First-principles data

* Zr3GeP (No. 63): PET-OMAD-S (machine-learned potential) Hill shear modulus 49.57 GPa, polycrystalline Young's modulus (Hill) 130.3 GPa, ν_VRH 0.315, speed of sound (longitudinal, polycrystalline) 5.348 km s⁻¹, transverse wave speed cT in a polycrystalline solid 2.781 km s⁻¹, elastic Debye temperature θD 344.0 K
* Al2SbBi (No. 115), in the unit cell of Ga2SbBi: DFT (LDA) Hill shear modulus 27.71 GPa, polycrystalline Young's modulus (Hill) 71.06 GPa, elastic stiffness c11 96.98 GPa, elastic stiffness c12 24.49 GPa, elastic stiffness c13 41.86 GPa
* bismuth tantalum oxide (BiTaO4) (No. 36): DFT-r2SCAN Hill shear modulus 43.98 GPa, polycrystalline Young's modulus (Hill) 112.9 GPa, ν_VRH 0.284, speed of sound (longitudinal, polycrystalline) 4.017 km s⁻¹, transverse wave speed cT in a polycrystalline solid 2.207 km s⁻¹
* intermetallic Cr2MoCu12 (No. 87): PET-OMat-S (machine-learned potential) Hill shear modulus 46.95 GPa, polycrystalline Young's modulus (Hill) 126.0 GPa, elastic stiffness c11 176.7 GPa, elastic stiffness c12 96.14 GPa, elastic stiffness c13 124.0 GPa, elastic stiffness c33 155.7 GPa
* Hg2Cd5S4Se3 (No. 160): Stillinger-Weber (force field) Hill shear modulus 31.71 GPa, polycrystalline Young's modulus (Hill) 80.63 GPa, elastic stiffness c11 103.3 GPa, elastic stiffness c12 37.93 GPa, elastic stiffness c13 34.49 GPa, elastic stiffness c33 108.3 GPa
* LaHI2 (No. 194): PET-OMat-S+D3(BJ) (machine-learned potential) Hill shear modulus 16.83 GPa, polycrystalline Young's modulus (Hill) 41.55 GPa, elastic stiffness c11 73.68 GPa, elastic stiffness c12 20.90 GPa, elastic stiffness c13 7.49 GPa, elastic stiffness c33 35.43 GPa
* magnesium lead fluoride (Mg2PbF6) (No. 162): PET-MAD-S 1.6 (machine-learned potential) Hill shear modulus 38.25 GPa, polycrystalline Young's modulus (Hill) 98.03 GPa, elastic stiffness c11 120.1 GPa, elastic stiffness c12 55.12 GPa, elastic stiffness c13 48.10 GPa, elastic stiffness c33 130.0 GPa
* potassium lithium iridium chloride (KLiIrCl6) (No. 149): MACE-MPA-0 (machine-learned potential) Hill shear modulus 5.97 GPa, polycrystalline Young's modulus (Hill) 15.56 GPa, elastic stiffness c11 25.64 GPa, elastic stiffness c12 12.29 GPa, elastic stiffness c13 6.69 GPa, elastic stiffness c33 18.68 GPa
* MoFe2Pt (I-4m2): DFT-PBEsol Hill shear modulus 114.7 GPa, polycrystalline Young's modulus (Hill) 298.1 GPa, elastic stiffness c11 337.0 GPa, elastic stiffness c12 218.1 GPa, elastic stiffness c13 191.7 GPa, elastic stiffness c33 350.6 GPa
* Ag2GeS2Te (No. 36): MACE-MPA-0 (machine-learned potential) Hill shear modulus 11.69 GPa, polycrystalline Young's modulus (Hill) 32.06 GPa, ν_VRH 0.371, speed of sound (longitudinal, polycrystalline) 3.340 km s⁻¹, transverse wave speed cT in a polycrystalline solid 1.514 km s⁻¹, elastic Debye temperature θD 171.5 K
* lanthanum nickel gallium silicide (LaNiGaSi) (No. 63): MACE-MPA-0 (machine-learned potential) Hill shear modulus 36.64 GPa, polycrystalline Young's modulus (Hill) 95.07 GPa, ν_VRH 0.297, speed of sound (longitudinal, polycrystalline) 4.452 km s⁻¹, transverse wave speed cT in a polycrystalline solid 2.391 km s⁻¹, elastic Debye temperature θD 297.2 K
* intermetallic Ir3Cu7 (No. 8): SevenNet-l3i5 (machine-learned potential) Hill shear modulus 52.10 GPa, polycrystalline Young's modulus (Hill) 141.2 GPa, ν_VRH 0.355, speed of sound (longitudinal, polycrystalline) 4.219 km s⁻¹, transverse wave speed cT in a polycrystalline solid 1.999 km s⁻¹, elastic Debye temperature θD 284.7 K
* Be3Mg3SeTe5 (No. 156): MACE-MPA-0 (machine-learned potential) Hill shear modulus 19.28 GPa, polycrystalline Young's modulus (Hill) 51.49 GPa, elastic stiffness c11 82.86 GPa, elastic stiffness c12 36.24 GPa, elastic stiffness c13 31.75 GPa, elastic stiffness c33 104.6 GPa
* magnesium indium selenide (MgIn2Se4) (No. 82): DFT-r2SCAN Hill shear modulus 15.90 GPa, polycrystalline Young's modulus (Hill) 40.57 GPa, elastic stiffness c11 40.38 GPa, elastic stiffness c12 23.36 GPa, elastic stiffness c13 24.77 GPa
* intermetallic Co4Pt3Ni (No. 71): EAM (force field) Hill shear modulus 57.42 GPa, polycrystalline Young's modulus (Hill) 157.8 GPa, ν_VRH 0.374, speed of sound (longitudinal, polycrystalline) 4.389 km s⁻¹, transverse wave speed cT in a polycrystalline solid 1.967 km s⁻¹, elastic Debye temperature θD 286.2 K
* intermetallic BaLiZnAl (No. 160): SevenNet-0 (machine-learned potential) Hill shear modulus 15.13 GPa, polycrystalline Young's modulus (Hill) 39.50 GPa, elastic stiffness c11 63.85 GPa, elastic stiffness c12 22.46 GPa, elastic stiffness c13 21.41 GPa, elastic stiffness c33 48.80 GPa